Simulation summary

compound	symmetry	case	functional	remark	result
amorphous SiO₂ with 4.1 OH groups/nm²	-	O atom (in C7H9O2Si; bonded to C and Si) of the adsorbed product of the step O-SiPh(OMe)2* + H2O → O-SiPh(OH)(OMe)* + MeOH (earlier: SiPh(OMe)3 binds at O-H and loses OMe as MeOH), coverage 0.69 per nm²	r2SCAN+rVV10	one small patch, and a learned potential made the glass; the surface is metastable, as it has a lower form; the product may have lower forms	oxygen–carbon bond length 1.43 Å; oxygen–silicon bond length 1.62 Å; height h above the top non-H atom of the adsorbate-free slab 2.0 Å
gaseous formic acid (HCOOH)	-	O atom (bonded to C), isolated molecule	r2SCAN+rVV10	-	oxygen–carbon bond length 1.20 Å
4H-carborundum	P6₃mc	oxygen at an interstitial site neighboring an aluminum-for-silicon substitution, 4H polytype, charge -1, Cs symmetry	r2SCAN	-	d(O–C) at the defect 1.417 Å; total spin magnetic moment 0 μB
amorphous Si3N4 with 4.3 NH2 and 4.3 NH per nm²	-	O atom (in C5HF6O2, which has no bond to the surface; bonded to C; accepting an H bond from N; one of 2 alike) of reacted hexafluoroacetylacetone (enol) (split into C5HF6O2 (with no bond to the surface) and H (on N)), coverage 0.86 per nm²	r2SCAN+rVV10	one small patch, and a learned potential made the glass; the surface is metastable, as it has a lower form; other products may be lower	oxygen–carbon bond length 1.24 Å; H···acceptor distance of the hydrogen bond accepted from N 2.17 Å; height h above the top non-H atom of the adsorbate-free slab 0.4 Å
H–Si(100)(2×1) with one Si–H bond per dimer atom	-	O atom (in C13H17HfO; bonded to C and Hf) of the adsorbed product of the step Si-H* + Hf(MeCp)2Me(OMe) → Si-Hf(MeCp)2(OMe)* + CH4, coverage 0.85 per nm²	r2SCAN+rVV10	the product may have lower forms	oxygen–carbon bond length 1.39 Å; oxygen–hafnium bond length 1.92 Å; height h above the top non-H atom of the adsorbate-free slab 3.2 Å
bare monoclinic-phase HfO₂ (001) substrate	-	O atom (in CH3O; bonded to C, and to Hf of the surface; accepting an H bond from O) of reacted MeOH (split into CH3O (on Hf) and H (on O)), coverage 0.95 per nm²	r2SCAN+rVV10	the surface is metastable, as it has a lower form; other products may be lower	oxygen–carbon bond length 1.42 Å; O–Hf(surf) bond length 1.95 Å; H···acceptor distance of the hydrogen bond accepted from O 1.97 Å; height h above the top non-H atom of the adsorbate-free slab 0.7 Å
α-Al2O3	R-3c	C on Al's site next to interstitial O, charge -1, C1 symmetry	PBEsol at r2SCAN's lattice	-	d_min(O–C) at the defect 1.170 Å
amorphous InGaZnO₄ with 6.9 OH groups/nm²	-	O atom (bonded to C and Si, and to Ga of the surface) of intact adsorbed Si(OEt)4, coverage 0.86 per nm²	r2SCAN+rVV10	one small patch, and a learned potential made the glass; the surface is metastable, as it has a lower form; partly dissociated, with a bond stretched by over 18%; a bond of the surface opens	oxygen–carbon bond length 1.45 Å; oxygen–silicon bond length 1.93 Å; O–Ga(surf) bond length 1.87 Å; height h above the top non-H atom of the adsorbate-free slab 0.6 Å